Calculated properties

Ti4Rh2Pt2CuAg3Al4 (I-42m, #121) by r²SCAN+SOC -> formation energy -0.60 eV per atom
ScPdCu (Cmcm), (100) surface, 8.5 Å film by DFT-HSE06 -> density of electronic states g(E) within roughly 0.2 eV on either side of the Fermi level 0.510 states/eV per atom
Na4CoO4 (P-1, #2), N on the O site (site 4 of 4), on 1 of 16 sublattice sites by DFT-r2SCAN (remark: not the ground state) -> calculated energy gap between occupied and unoccupied states 0.880 eV
SrIrSiGe2 (Fmm2, #42) by DFT-r2SCAN -> a-axis length 6.279 Å, unit-cell parameter b 6.296 Å, length of lattice vector c 9.924 Å, theoretical density 7.673 g/cc, mean nearest-neighbor separation 2.574 Å, mean Ge NN distance 2.486 Å
Mg3Zn5S5Te3 (P3m1), neutral Zn vacancy (site 3 of 5), 48-atom cell by DFT-HSE06 (remark: doubtful: the moment doesn't fit the electron count, so bands are partly filled on this k-mesh) -> calculated width of the largest electronic gap close to EF 1.805 eV, calculated energy gap between occupied and unoccupied states 0.000 eV, total spin magnetic moment of the cell 1 μ_B, largest atomic spin magnetic moment 0.212 μ_B
Mg9Si5 (P63/m), Sn substituting for Si (site 1 of 3), 1 in 10 by WC -> density of electronic states g(E) within roughly 0.4 eV on either side of the Fermi level 0.137 states/eV per atom
BaPt2Ga2 (I4/mmm, #139), neutral antisite Pt on the Ga sublattice, 25 atoms per supercell, pure elements as reference by DFT-PBEsol -> energy of formation 0.96 eV
PtAg (0 1 0) surface (Pmmn, #59), film thickness 11.8 Å by DFT (LDA) -> calculated band gap 0.00 eV
Mg2Pd5P2 (P4/mmm), Li substituting for Pd (14-fold site), 1 in 20 by HISS -> density of electronic states g(E) within roughly 0.4 eV on either side of the Fermi level 0.219 states/eV per atom
Y8GaAl2 (P-1, #2), neutral Al self-interstitial, 33 atoms per supercell, pure elements as reference by PET-OMat-S (machine-learned potential) -> energy of formation -0.01 eV
CoAgCu (1 1 0) surface (C2/m, #12), film thickness 10.1 Å by r²SCAN+rVV10 -> net magnetization 0.64 μB per atom
Sc5Rh4Sn (P4/mmm, #123) by r²SCAN+D3(BJ) -> density of electronic states g(E) within roughly 0.2 eV on either side of the Fermi level 0.325 states/eV per atom
SrInClBr2 (0 1 0) surface (P21/m, #11), film thickness 14.1 Å by r²SCAN+SOC -> VBM depth below vacuum 5.79 eV
Ti2CO (I41/amd, #141), Si on the C site, on 1 of 8 sublattice sites by DFT-HSE06 -> ΔE_sub 4.46 eV
VPtGa (I4mm, #107) by r²SCAN+SOC -> volume per atom 14.1 Å^3/atom
Cd6S4SeTe (P3m1), neutral Cd vacancy (site 4 of 6), 36-atom cell, from the pure elements by DFT-HSE06 (remark: doubtful: it includes the strain energy of another functional's geometry) -> energy of formation 4.08 eV
Ag2Al (0 0 1) surface (P4/nmm, #129), film thickness 12.0 Å by r²SCAN+rVV10 -> surface formation energy 1.48 J/m^2
GdVO3 (Pnma), (001) surface, 10.5 Å film by DFT-HSE06 (remark: not the ground state) -> net magnetization 1.80 μB per atom
Rh4CoNi4 (1 1 0) surface (I4/mmm, #139), film thickness 10.8 Å by DFT-PBEsol (remark: doubtful) -> density of electronic states g(E) within roughly 0.2 eV on either side of the Fermi level 1.478 states/eV per atom, largest atomic spin magnetic moment 1.929 μ_B
K3F2Br (Immm, #71) by HSE12 -> me* 0.47 m_e
Sr2MnFeO6 (P4/mmm, #123) by DFT-HSE06 -> density of electronic states g(E) within roughly 0.4 eV on either side of the Fermi level 0.061 states/eV per atom, near-EF spin polarization 87.95 %, largest atomic spin magnetic moment 3.585 μ_B
lithium iodate (P3, #143), neutral I vacancy, 30 atoms per supercell by PBEsol+D3(BJ) -> calculated width of the largest electronic gap close to EF 1.852 eV, calculated energy gap between occupied and unoccupied states 0.000 eV [experimental value: undoped LiIO3 (P63): band gap = 4.37 eV (298 K)]
AuAgIn (1 1 0) surface (I4mm, #107), film thickness 10.1 Å by DFT-r2SCAN -> work function Φ 4.46 eV
L12 TiRh3 by SOGGA -> density of electronic states g(E) within roughly 0.4 eV on either side of the Fermi level 0.930 states/eV per atom
ordered Sn0.5Ge0.5O2 (Pmmm, #47), Bi on the Sn site (site 2 of 2), on 1 of 6 sublattice sites by SevenNet-l3i5 (machine-learned potential) -> ΔE_sub 3.08 eV
YNiCuZn (11-20) surface (R3m, #160), film thickness 4.1 Å by DFT-PBEsol -> work function Φ 4.07 eV
SnGe2 (Cmcm), (001) surface, 6.9 Å film, hydrogen-capped by r²SCAN+SOC -> work function Φ 4.12 eV
Ti2Nb3N5 (0 0 1) surface (C2/m, #12), film thickness 9.7 Å by DFT-PBEsol -> work function Φ 3.30 eV
ScZrP2 (R-3m), Ti substituting for Zr, 1 in 7 by PET-OMat-S (machine-learned potential) -> ΔE_sub 0.72 eV
VCrB2 (Amm2, #38), Ti on the vanadium site, on 1 of 7 sublattice sites by DFT-r2SCAN -> a-axis length 2.934 Å, unit-cell parameter b 2.983 Å, length of lattice vector c 7.919 Å, ⟨d⟩ from the doped site to its 7 NNs 2.254 Å, relative change in volume per atom 1.028 %
YAuSi (Pnma, #62) by optB88-vdW -> density of electronic states g(E) within roughly 0.4 eV on either side of the Fermi level 0.395 states/eV per atom
Ag2HgGeSSe3 (0 1 0) surface (Cm, #8), film thickness 16.6 Å by HISS -> VBM depth below vacuum 6.74 eV